Within HSE06+SOC, hole-type charge carriers in trigonal cadmium monoxide (CdO) (P3m1, no. 156) is found to have a Seebeck coefficient at 900 K (doping 1e+18 per cm³) of 635 μV/K, a Seebeck coefficient at 900 K (doping 1e+19 per cm³) of 586 μV/K, a Seebeck coefficient at 900 K (doping 1e+20 per cm³) of 391 μV/K and a Seebeck coefficient at 900 K (doping 1e+21 per cm³) of 207 μV/K.
Within r2SCAN, monoclinic La2PtAg (P2_1/m, no. 11) is found to have a field gradient Vzz (Pt) of 12.1 ×10²¹ V/m² and a field gradient's asymmetry (Pt) of 0.53.
Within r²SCAN+SOC, LaGdO2I2 (P4mm) is found to have an orbital moments (spins along c, Gd) of 0.019 μB and an orbital moments (spins along a, Gd) of 0.016 μB.
hexagonal CoRu7 (P-6m2, no. 187) was studied in r²SCAN+SOC, where its magnetic anisotropy constant equals 0.10 MJ/m³ and its magnetic anisotropy energy equals 0.067 meV per magnetic atom.
rhombohedral RbIO3(11-20) on top of cubic PbSe(110) was studied in r²SCAN+rVV10 with HSE06 band edges (remark: this method missed its lab check), where its conduction offset (film less substrate) equals 0.56 eV.
hexagonal Hf6MnSb2 (P-62m, no. 189) was studied in r²SCAN+SOC, where its orbital moments (spins along c, Mn) equals -0.044 μB.
Within r²SCAN with HSE06 band edges, a silicon-on-titanium antisite in sphene (calcium titanosilicate) (C2/c, no. 15) (in the growth that favours it most) is found to have a formation energy with Fermi level in mid gap of 0.63 eV.
CdIn4As4Se (R3m) was studied in r²SCAN+rVV10, where its vibrational free energy (200 K) equals -5 meV/atom.
Ba4PdAs (P2/m) was studied in r²SCAN+rVV10, where its net moment equals 0.00 μB per atom.
Hole-type charge carriers in tetragonal ZrGeTe (P4/nmm, no. 129) was studied in r²SCAN+SOC (remark: The undoped crystal's own electrons and holes change the coefficient by 10 μV/K or more up to 10²¹ per cm³ at 300 K, up to 10²¹ at 600 K and up to 10²¹ at 900 K, and the second set's often at heavier doping and lower temperature too. Those values, of which some even have their sign reversed, hang on the overlap, and on giving electrons and holes the same relaxation time. r2SCAN can close a real gap. HSE06 gives these bands no gap), where its Seebeck coefficient at 300 K (doping 1e+18 per cm³) equals 0 μV/K, its Seebeck coefficient at 300 K (doping 1e+19 per cm³) equals 0 μV/K, its Seebeck coefficient at 300 K (doping 1e+20 per cm³) equals -1 μV/K and its Seebeck coefficient at 300 K (doping 1e+21 per cm³) equals -7 μV/K.
Cr2FeNi (Cmm2) was studied in r2SCAN, where its resistivity times mean free path along worst axis equals 23.0 ×10⁻¹⁶ Ω m² and its spin polarisation of current equals 27 %.
triclinic Mn2FeAlO6 (P1, no. 1) was studied in r²SCAN+SOC, where its orbital moments (spins along [−0.23 1 −0.58], Fe) equals 0.021 μB and its orbital moments (spins along [−0.52 0.47 1], Fe) equals 0.022 μB.
Within r²SCAN with hybrid band edges, Ba0.8La0.2O1.1 on Si (remark: a learned potential made the glass; this method failed its lab check) is found to have an electron barrier of 1.296 eV.
Within r²SCAN+rVV10, WS2 monolayer/Rh(110) is found to have a change of vacuum level on adding the sheet of 0.128 eV.
Within r²SCAN+rVV10, RbNaPdAs (P21/m) is found to have a nearest neighbours (Pd–As) of 2.43 Å, a nearest neighbours (Na–As) of 3.00 Å and a nearest neighbours (Rb–Pd) of 3.35 Å.
tetragonal HfTi2Ta (P4/mmm, no. 123) was studied in r2SCAN (remark: The state that began with all its spins parallel has lost its moments, and lies 83 meV per spin above this order in r2SCAN, which is far less than parallel spins do in the model. So its spins don't follow the model, and none of these values can be relied on), where its slowest magnon speed equals 33 km/s.